CaZn intermetallic [P63/mmc, hexagonal] was studied in HSE06, where its DOS within ~0.4 eV of E_F equals 0.638 states/eV per atom.
The (010) surface of Ti3Ir2CuGaAl2 [Amm2] (6.2 Å film) was studied in vdW-DF-C09 (remark: doubtful: it includes the strain energy of another functional's geometry), where its surface energy equals 2.83 J/m2.